First-principles data

## LiAgCl2 (space group R-3m)
r2SCAN+D3(BJ) results
ΔHf: -1.37 eV atom⁻¹

## Be2LiZnAl2 (space group Pm)
PET-OMat-S (machine-learned potential) results
ΔHf: 0.21 eV atom⁻¹

## ordered Ti0.5Zr0.5S1.5Se0.5 (space group P3m1)
DFT (LDA) results
remark: doubtful: it includes the strain energy of another functional's geometry
ΔHf: -1.58 eV atom⁻¹

## MoFe2Al (space group Fm-3m)
DFT (LDA) results
ΔHf: -0.28 eV atom⁻¹

## TiTaAl6 (space group Cmmm)
PET-MAD-S 1.6 (machine-learned potential) results
ΔHf: -0.41 eV atom⁻¹

## ordered Cd0.25Hg0.75S0.5Te0.5 (space group Cmm2)
SevenNet-0 (machine-learned potential) results
ΔHf: -0.23 eV atom⁻¹

## In3GaS6 (space group R3)
PET-OMAD-S+D3(BJ) (machine-learned potential) results
ΔHf: -0.69 eV atom⁻¹

## InB7N7P (space group Imm2)
DFT (LDA) results
ΔHf: -0.13 eV atom⁻¹